Simulation summary

r2SCAN+rVV10 run on unsupported 6-cation-layer Hf₀.₅Zr₀.₅O₂ (001) slab cleaved from the monoclinic P21/c phase, Hf and Zr in alternate planes, 2×1 cell, bare, doped with 1 N for O and 1 F for O per 53 Å² cell, dopants in the middle layers (remark: not checked against measurements) finished: shortest distance from F to N = 3.87 Å, mean change in the bond vectors far from the dopants = 0.02 Å